DFT results

the gas-phase dissociative ionization e⁻ + AlF3(NCMe) → AlF3 + MeCN⁺ + 2 e⁻, NCMe: acetonitrile
functional: B2GP-PLYP-D3(BJ)//ωB97X-D3(BJ)
remark: not checked against measurements
thermodynamic energy threshold E_thr at 0 K: 13.42 eV

the gas-phase dissociative electron attachment e⁻ + AsH2(SiH3) → AsH(SiH3) + H⁻
functional: r²SCAN-D4//ωB97X-D3(BJ)
remark: not checked against measurements
thermodynamic energy threshold E_thr at 0 K: 2.35 eV